Computed values

crystal, space group, case, functional, result
WSi, "Cmmm, #65", -, DFT-PBEsol, density of electronic states g(E) within roughly 0.2 eV on either side of the Fermi level 0.565 states/eV per atom; mean Fermi speed 8.278 10⁵ m/s
NbWS2Se2, "P3m1, #156", -, rSCAN, density of electronic states g(E) within roughly 0.2 eV on either side of the Fermi level 0.449 states/eV per atom
LuZrTaV, "Pmm2, #25", -, DFT-PBEsol, calculated energy gap 0.00 eV
WMoSi2C4, "P3m1, #156", -, DFT-PBEsol, ΔHf 0.20 eV per atom
GaB6As5Sb2, "R3m, #160", -, DFT-PBEsol, cell volume per atom 16.0 Å³/atom
CdI2, -, sheet, PBE+D3(BJ), EA 3.85 eV
W4S5Te3, "Pm, #6", -, HSE06@PBE, calculated Eg (direct) 0.986 eV
Pb2FeNbO6, "Pmm2, #25", treated as non-magnetic, DFT-PBEsol, energy relative to the ferromagnetically initialized state 597.5 meV per Fe atom